Li4H8O4Br3Cl [Pm] by GGA-PBEsol -> B_0 28 GPa
Ge3HfSi2N8 [No. 5] by PET-MAD-S 1.6+D3(BJ) (machine-learned potential) -> B_0 179 GPa